First-principles data

Crystal; Symmetry; System; Theory; Result
zinc oxide (ZnO); P63mc; wurtzite structure, under a constant hydrostatic pressure of 4 GPa, in tension along [2-1-10], other stresses relaxed, stress and strain counted from the hydrostatic state; r2SCAN meta-GGA; "[0001] lateral strain at a longitudinal tensile strain of 1% -0.3 %; [0001] lateral strain at a longitudinal tensile strain of 2.5% -0.7 %; [0001] lateral strain at a longitudinal tensile strain of 5% -1.6 %; [0001] lateral strain at a longitudinal tensile strain of 7.5% -2.5 %; [0001] lateral strain at a longitudinal tensile strain of 10% -3.4 %; [0001] lateral strain at a longitudinal tensile strain of 12.5% -4.6 %"
copper (Cu); Fm-3m; ordered substitutional alloy with Zn occupying 1/16 of the Cu sites, neutral Cu15Zn cell of symmetry Im-3m, in tension along [110], other stresses relaxed; r2SCAN meta-GGA; "lateral strain ε_lat normal to the plane containing the load axis and [001] at 1% longitudinal tensile strain 0.2 %; lateral strain ε_lat normal to the plane containing the load axis and [001] at 2.5% longitudinal tensile strain 0.4 %; lateral strain ε_lat normal to the plane containing the load axis and [001] at 5% longitudinal tensile strain 0.9 %; lateral strain ε_lat normal to the plane containing the load axis and [001] at 6.2% longitudinal tensile strain 1.3 %; lateral strain ε_lat normal to the plane containing the load axis and [001] at 7.5% longitudinal tensile strain 1.7 %; lateral strain ε_lat normal to the plane containing the load axis and [001] at 8.1% longitudinal tensile strain 1.9 %"